DFT results

8H-silicon carbide [P6_3mc], +0.5% uniaxial strain along [1-100] | GFN1-xTB (tight binding) | calculated smallest direct gap 2.832 eV; vs measured: unstrained SiC (3C, F-43m): smallest direct gap = 6.0 eV (298 K)